* Ni1 O6 Rb3 [P-1, #2]: r²SCAN+U formation enthalpy -1.08 eV per atom
* Cu2 H2 Ni6 O9 [C2/m, #12]: r²SCAN+rVV10 formation enthalpy -1.07 eV per atom
* K2UTcO6 [P4/mbm]: DFT (r2SCAN) formation enthalpy -2.46 eV per atom
* Li1 O4 Tc1 [C2/c, #15]: DFT (r2SCAN) formation enthalpy -1.74 eV per atom